DFT results

crystal; space group; system; functional; remark; result
Ga1 In1 S2; -; two-dimensional (2D) nanosheet, bilayer, one layer rotated by 180°, S directly above Ga; HSE06@PBE; doubtful; valence band maximum below the vacuum level 6.19 eV
WMoCSi; P3m1; -; r2SCAN+rVV10; doubtful: it includes the strain energy of another functional's geometry; formation energy per atom -0.05 eV per atom